Within RPBE, a 5-atom Ni cluster on Rh(111) (lowest form found, unreacted with the surface) (remark: the same calculation in r2SCAN+rVV10 missed its lab check) is found to have a cluster binding energy per atom vs. separated adatoms on the surface (positive = bound) of 0.42 eV, a binding energy of one atom to the rest of the adsorbed cluster, relative to an isolated adatom (positive if bound) of 0.73 eV, a ΔE per atom relative to bulk metal of 0.51 eV, an average energy per atom needed to remove all atoms of the cluster from the surface to vacuum as free atoms of 3.62 eV and an E_3 + E_2 − EN (adsorbed clusters, N the total number of atoms) of 0.93 eV. The reaction O-Hf(NEt2)3* + H2O → O-Hf(NEt2)2(OH)* + HNEt2 (co-reactant's ligand exchange; following O-H* + Hf(NEt2)4 → O-Hf(NEt2)3* + HNEt2; the grafted Hf is bonded to one O and one OH of the surface) on α-cristobalite SiO2(101) with 4.9 single silanols per nm² (1.63 nm² cell) was studied in RPBE//r2SCAN+rVV10 (remark: r2SCAN+rVV10 missed its lab check on barriers; a barrierless path may exist; a lower path may exist), where its activation barrier from the adsorbed state equals 0.38 eV, its ΔE‡ measured from the infinitely separated reactants equals 0.00 eV, its barrier for the back reaction of the adsorbed products equals 0.48 eV and its overall activation energy, largest rise from any state to a later one, with desorption included equals 0.38 eV. Within DLPNO-CCSD(T)/CBS//B3LYP-D4 plus ωB97M-V/SMD solvation with no outer waters, the aqueous equilibrium [NbO(O2)(OH)2(H2O)2]⁻ + H2O2 ⇌ [NbO(O2)2(H2O)2]⁻ + 2 H2O (ligand, in any protonation state: peroxide) (remark: not checked against measurements, and ωB97M-V/SMD's mean absolute error on binding constants is 8.1 log units) is found to have a log_10 K (25 °C) of 6.3. Within r2SCAN, an O atom (bonded to 1 In, 2 Ga and 1 Zn; 3.95 Å from the defect) at interstitial H (charge +1; as a hydroxyl; nearest metals In at 2.5 Å, In at 2.7 Å, Ga at 3.0 Å, In at 3.2 Å and In at 3.3 Å) in amorphous InGaZnO_x (In/Ga/Zn molar ratio 1/4/1) (remark: such values missed their lab check; a learned potential made the glass) is found to have a C_Q(¹⁷O) of 2.29 MHz and a quadrupolar asymmetry parameter ηQ of 0.26. Within B2GP-PLYP-D3(BJ)//ωB97X-D3(BJ), the gas-phase dissociation Hf(MeCp)Me(OMe) → Hf(MeCp)(OMe) + CH3 (remark: not checked against measurements) is found to have a bond dissociation energy (BDE) at 0 K of 3.10 eV. Within r2SCAN-D4//ωB97X-D3(BJ), the gas-phase dissociative electron attachment e⁻ + TiCp(OH) → TiCp + OH⁻ (remark: not checked against measurements; a ground state's spin is unsure) is found to have a minimum energy thermochemically required for the reaction at 0 K of 3.85 eV. Within r2SCAN, an O atom (bonded to 2 In, 1 Ga and 1 Zn; 2.72 Å from the defect) at interstitial H (charge +1; as a hydroxyl; nearest metals Zn at 2.5 Å, In at 2.6 Å, In at 2.7 Å, In at 2.9 Å and In at 3.2 Å) in amorphous InGaZnO_x (In/Ga/Zn molar ratio 2/1/1) (remark: not checked against measurements; a learned potential made the glass; without the cell's charged background, about 0.2 eV higher per unit of positive charge; with the core hole its sign may differ) is found to have an O 1s XPS binding energy shift (initial-state approximation) referenced to the mean of all O sites in the defect-free film of 0.27 eV and a defect-induced initial-state shift in the O 1s binding energy of the same atom of 0.03 eV. Within r2SCAN+rVV10, one Mn atom on free-standing graphene with a four-atom hole (one C and its three neighbours) (where it lands) (remark: this method missed its lab check) is found to have an atom–sheet distance, measured from the sheet's mid-plane of 0.00 Å. Within r2SCAN+rVV10, La-substituted Al0.83Sc0.17N in the layered hexagonal phase, kept flat, with La at 4.17% cation-site occupancy (stress-free, one quasi-random Al38Sc8La2N48 cell) is found to have a cell volume divided by the number of cation sites of 21.59 Å^3 and a c/a lattice parameter ratio of 1.258. Within r2SCAN-D4/SMD//B3LYP-D4, Ge(GeH3)(SiH3)(OH)–SiH3 + H2O (aqueous Ge–Si cleavage, SiGe cluster model) (3 further explicit waters, in pure water, direct path with no adduct) (remark: this method missed its lab check; ωB97M-V's barriers for Ge and SiGe are far above those from measured etch rates) is found to have an activation free energy at 25 °C (largest rise from the reactants or any earlier minimum) of 161.8 kJ/mol and a decadic logarithm of the Eyring–Polanyi rate per bond in s⁻¹ at 25 °C in neat water of -15.6. Within LAK on r2SCAN geometries, an O atom (bonded to 2 In and 1 Ga at 1.83 to 2.12 Å) in amorphous In-Ga-Zn oxide (In:Ga:Zn = 5:1:3) (defect-free, quenched sample 2) (remark: such values missed their lab check; a learned potential made the glass) is found to have a C_Q(¹⁷O) of 4.29 MHz. Within HSE06-D3(BJ)//r2SCAN+rVV10, the ligand transfer F* + HI → I* + HF, which hands I to a top In atom (originally bonded to 3 O and 3 F) on fluorinated bixbyite In2O3(111) with 3.4 F/nm² (1.78 nm² cell) (remark: not checked against measurements) is found to have an E_ads of the reactant prior to reaction (more negative = stronger binding) of -0.36 eV, a reaction energy from the separated reactants to the separated products of -0.97 eV, a reaction energy from the separated reactants to the adsorbed products, before desorption of -2.00 eV and a product desorption energy of 1.03 eV. P on Ga's site in alpha-Ga2O3 (R-3c) (neutral, 1e20 defects/cm³) was studied in HSE06 (partly with r2SCAN force constants) + T-matrix and Boltzmann transport (remark: the same calculation in r2SCAN missed its lab check), where its average phonon-defect scattering rate at 1.5 THz due to force-constant changes only equals 1.8 ns⁻¹, its average phonon-defect scattering rate at 2 THz due to force-constant changes only equals 6.7 ns⁻¹, its average phonon-defect scattering rate at 3 THz due to force-constant changes only equals 78 ns⁻¹, its average phonon-defect scattering rate at 4 THz due to force-constant changes only equals 110 ns⁻¹, its average phonon-defect scattering rate at 6 THz due to force-constant changes only equals 110 ns⁻¹ and its average phonon-defect scattering rate at 8 THz due to force-constant changes only equals 130 ns⁻¹. Within ωB97X-D3(BJ), gaseous NiCl2⁺ (doublet, cation of: nickel dichloride) (remark: a ground state's spin is unsure) is found to have a q_Hirshfeld(Ni) of 0.79 e, a Hirshfeld atomic charge of each Cl of 0.10 e, a Hirshfeld spin population on the Ni atom of 1.64 and a Hirshfeld spin population per Cl atom of -0.32. The reaction SiH4(g) → SiH3* + H* (dissociative adsorption) at the two atoms of one dimer (bare Si and bare Si) on clean (001) surface of silicon with 2×1 periodicity (2.36 nm² cell) was studied in transition-state theory on HSE06-D3(BJ)//r2SCAN+rVV10 (remark: r2SCAN+rVV10 missed its lab check on barriers), where its log10 of the rate in s⁻¹ per unoccupied site for gas-phase reactant at 1 Torr crossing the barrier at 400 °C equals 4.2, its log10 of the rate in s⁻¹ per unoccupied site for gas-phase reactant at 1 Torr crossing the barrier at 600 °C equals 3.9, its log10 of the rate in s⁻¹ per unoccupied site for gas-phase reactant at 1 Torr crossing the barrier at 800 °C equals 3.8, its log10 of the rate in s⁻¹ per unoccupied site for gas-phase reactant at 1 Torr crossing the barrier at 1000 °C equals 3.8, its log10 of the rate constant in s⁻¹ from the adsorbed state at 400 °C equals 10.2 and its log10 of the rate constant in s⁻¹ from the adsorbed state at 600 °C equals 10.6. Within r2SCAN+rVV10, lone tungsten adatom on suspended monolayer 1H-MoS2 with one Mo vacancy and its entire first S coordination shell of six atoms also vacant (remark: this method missed its lab check; includes a lasting relaxation of the sheet; the empty opening is metastable; a lower state that displaces an atom of the sheet isn't counted) is found to have an adsorption energy at the most stable site, relative to the isolated atom (positive = bound) of 8.56 eV, an E_f at the lowest-energy site (μ_W = bulk W) of -0.20 eV and an energy at the global minimum site vs. adatom on the pristine sheet of -6.64 eV. A surface Cu atom (bonded to 9 Cu, and to Ti of the adsorbate; level with the adsorbate-free surface's top heavy atom; one of 3 alike) beside the adsorbed product of the step Ti(NMe2)4 → Ti(NMe2)3* + NMe2* on pristine Cu(111) (coverage 1.14 per nm²) was studied in r2SCAN+rVV10 (remark: the product may have lower forms), where its length of the shortest copper–copper bond equals 2.45 Å, its longest Cu–Cu bond equals 2.56 Å and its r(Cu_surf–Ti_ads) equals 3.07 Å. Within r2SCAN+rVV10, the reaction SiH4(g) + Cl* → SiH3* + HCl(g) (exchange with a surface group; the two bonds swap partners) at a surface Ge atom on Cl-passivated Ge(111) (1.25 nm² cell) is found to have a zero-point vibrational contribution to the activation energy out of the adsorbed precursor state of -0.03 eV, a zero-point vibrational contribution to the energy of the activated complex, relative to the separated reactants of -0.01 eV, a zero-point energy correction to the adsorption energy before reaction of 0.02 eV and a zero-point energy correction to the reaction energy from the separated reactants to the separated products of -0.01 eV. Within PBEsol ΔSCF on r2SCAN+rVV10 geometries, a surface O atom (bonded to H and 2 Al, and to Al of the adsorbate; donating 2 H bonds to O; 0.2 Å above the adsorbate-free surface's top heavy atom) beside intact adsorbed AlMe3 on hydroxylated α-Al2O3(0001), with 15.3 bridging OH per nm² (coverage 0.73 per nm²) (remark: its lab check passed, but had no case like this) is found to have an O 1s binding energy (referenced to the vacuum level of the adsorbate-free surface, calibrated to one measured line) of 536.34 eV and an O 1s CLS relative to the substrate component of 2.00 eV. Within ωB97X-D3(BJ), an intermediate in the gas-phase exchange of ligands between MoO2I2 and Al(CH3)2Cl to give MoO2ClI and Al(CH3)2I (singlet, with both the old and the new bonds) is found to have a ΔS with respect to the free reactants at 298 K and 1 bar of -175.9 J/(mol K) and a Hirshfeld partial charge summed over the first reactant's atoms of 0.07 e. Within detailed balance with unit sticking on optB88-vdW//rev-vdW-DF2, atomic Cl adsorbed on Mo/Si-terminated tetragonal MoSi2(110) (remark: the same calculation in rev-vdW-DF2 missed its lab check on binding energies) is found to have a log10(k_des/s⁻¹) at 200 °C of -25.2, a log10(k_des/s⁻¹) at 300 °C of -18.4 and a log10(k_des/s⁻¹) at 400 °C of -13.6. An Al atom (in AlCl2; bonded to 2 Cl, and to 3 N of the surface) of the adsorbed product of the step N-H* + AlCl3 → N-AlCl2* + HCl on NH2- and NH-covered beta-phase Si3N4(0001) (6.0 and 6.0 per nm², respectively) (coverage 0.67 per nm²) was studied in HSE06 ΔSCF on r2SCAN+rVV10 geometries (remark: its lab check passed, but had no case like this; its calibration, in a metal, may not carry over; the product may have lower forms), where its Al 2p3/2 binding energy (referenced to the vacuum level of the adsorbate-free surface, calibrated to one measured line) equals 78.35 eV. Within r2SCAN, phosphorus segregated at the Mo(110)∥Ru(0001) coincidence interface (substituting for Mo 1.2 Å from the interface plane, one solute atom per 1.05 nm², matched at 15:16 surface cells, rotated by 24.7°, Ru strained by 3% and 0.9%) (remark: not checked against measurements; an idealized interface, with no sites tried inside the Ru) is found to have an energy change on moving the solute from a substitutional site in bulk Mo to the segregation site of -0.58 eV. An O atom (bonded to 2 In and 1 Zn; 3.75 Å from the defect) at an O vacancy holding one H (charge +1; as H on metal; the missing O was bonded to 1 Ga and 3 Zn; nearest metals Ga at 1.7 Å, Zn at 2.0 Å, Zn at 2.3 Å, Zn at 2.6 Å and Ga at 3.8 Å) in a-InGaZnO4 at a low density of 4.75 g/cm³ was studied in r2SCAN (remark: not checked against measurements; a learned potential made the glass; without the cell's charged background, about 0.2 eV higher per unit of positive charge; with the core hole its sign may differ), where its O 1s XPS binding energy shift (initial-state approximation) referenced to the mean of all O sites in the defect-free film equals 0.22 eV and its defect-induced initial-state shift in the O 1s binding energy of the same atom equals 0.16 eV. Within r2SCAN, Hf0.5Zr0.5O2 with the monoclinic P21/c structure, Mg acceptors on 3.12% of the cation sublattice, O-site vacancies (1.56%) providing charge compensation (clamped to the polar phase's (001) plane at +1% biaxial strain, in its own lowest orientation, one quasi-random Zr16Hf15MgO63 cell) (remark: not checked against measurements) is found to have a calculated E_gap (counting any defect levels) of 4.31 eV. Within rev-vdW-DF2, an ordered monolayer of the phosphonic acid C8H19O3P (R-PO(OH)2 → RPO3H* + ½ H2, R = octyl) on pristine Co(0001) (remark: not checked against measurements; a small difference, which magnifies errors) is found to have a ΔE_rxn per additional molecule for a coverage change from 3.17 to 3.81 nm⁻² (exothermic if negative) of -2.2 eV and a ΔE_rxn per additional molecule for a coverage change from 3.81 to 4.76 nm⁻² (exothermic if negative) of -2.7 eV. Within r2SCAN on r2SCAN+rVV10 geometries, one He atom in AlN with an amorphous structure (at one cell's bottleneck, in a ring of 4 Al and 4 N atoms, centred 1.69 Å from the nearest atom of the undisturbed glass, closest contact He to Al 1.80 Å) (remark: not checked against measurements; a learned potential made the glass; bonds of the glass change; counted from a lower form of the glass) is found to have an Ea for permeation (highest transition state on the easiest route through the glass vs. the free gas) of 2.45 eV and a migration barrier from the lowest-energy site to the highest saddle point on the most favorable path through the glass of 1.84 eV. polar orthorhombic (Pca21) ZrO2 with Sr on 6.25% of the cation sites and compensating vacancies on 3.12% of the O sites, with the dopants filling adjacent cation planes in turn, normal to the polar phase's b axis (stress-free, Zr30Sr2O62 cell) was studied in r2SCAN+rVV10 (remark: not checked against measurements), where its average ion-clamped dielectric constant ε∞ equals 4.92. Within harmonic transition-state theory on optB88-vdW//rev-vdW-DF2, the surface reaction SiH2OC(CF3)(CHC(CF3)(O))(ads) → hfac(ads) + SiH2(ads) on Ir(211) (hfac: hexafluoroacetylacetonate) (remark: the same calculation in rev-vdW-DF2 missed its lab check on barriers) is found to have a log₁₀(k_−1/s⁻¹), reverse step, per site with θ = 1 for each reacting adsorbate, T = 300 °C of 2.6. Within transition-state theory on ωB97M(2)//ωB97M-V, the gas-phase reaction ZnBr2 + H2O → ZnBr(OH) + HBr (remark: not checked against measurements; the saddle lies below the separated products; the barrier from the reactants' complex may be much higher) is found to have a log10 of the pseudo-first-order rate coefficient (s⁻¹) at 200 °C under 100 Pa of the co-reactant of -4.1, a log10 of the pseudo-first-order rate coefficient (s⁻¹) at 300 °C under 100 Pa of the co-reactant of -2.6 and a log10 of the pseudo-first-order rate coefficient (s⁻¹) at 400 °C under 100 Pa of the co-reactant of -1.6. Vacancy-assisted diffusion of substitutional Zn on Ru sites in Ru (path: the lowest for long-range travel) was studied in r2SCAN (remark: a rival form or path lies close; the same calculation in PBEsol missed its lab check), where its lowest eigenvalue of the saddle-point elastic dipole tensor relative to the orientation-averaged ground state (positive for lattice expansion) equals -1.1 eV, its intermediate principal value of the saddle-point elastic dipole tensor relative to the orientation-averaged ground state (positive = expansive) equals 0.5 eV and its highest principal value of the activation elastic dipole tensor (saddle point minus orientation-averaged ground state, positive for expansion) equals 12.4 eV. Within RPBE, one Ru adatom on pristine θ-TaN(0001) with Ta termination (remark: the same calculation in r2SCAN+rVV10 missed its lab check on metal adatoms) is found to have an energy of adsorption from the free atom (negative for stable adsorption) of -6.527 eV.